Simulation summary

Crystal; Space group; System; Method; Remark; Result
Ta2NbP3 (10-10) surface; P-62m; 19.7 Å film; DFT (r2SCAN); -; surface energy 2.7 J/m²
Al3P2As (010) surface; Imm2; 5.9 Å film; DFT (PBE); -; electron affinity 5.1 eV
NiTi2; Fm-3m; (111) surface, 13.5 Å film; DFT (PBE); -; density of states within about 0.2 eV of the Fermi level 1.752 states/eV per atom
ZnHg2S2Se; P3m1; (11-20) surface, 8.3 Å film; DFT (PBE); -; surface energy 0.1 J/m²
L10 CoPt (110) surface; P4/mmm; 5.6 Å film; DFT (PBE); -; magnetic moment 1.2 μB per atom
W2MoCrN4; Cm; -; DFT (r2SCAN); -; "density of states within about 0.4 eV of the Fermi level 0.449 states/eV per atom; spin polarisation near the Fermi level 21.84 %; largest spin moment on one atom 2.144 μB"
GeSiO4 (110) surface; I41md; 4.3 Å film; SCAN; -; electron affinity 5.4 eV
K5NaAu2O2; I4/mmm; -; DFT (PBE); doubtful: the cell and its end members may not have kept one structure; energy of mixing from K3AuO and Na3AuO in the Pm-3m structure 8.703 meV/atom
elemental iron; I4/mmm; neutral interstitial B, 32-atom cell, from the pure elements; PET-OMat-S (machine-learned potential); doubtful; formation energy 0.8 eV
In2Al2P3As; Cmm2; -; DFT (r2SCAN); -; elastic Debye temperature 367.6 K
WMoO4; Cm; -; PBE+D3(BJ); doubtful; electron effective mass 0.65 electron masses
Ga2CO; P3m1; -; MACE-MPA-0 (machine-learned potential); -; "shear modulus (Hill average) 50.02 GPa; Young's modulus (Hill average) 131.3 GPa; elastic constant C11 190.3 GPa; elastic constant C12 87.59 GPa; elastic constant C13 69.37 GPa; elastic constant C33 214.5 GPa"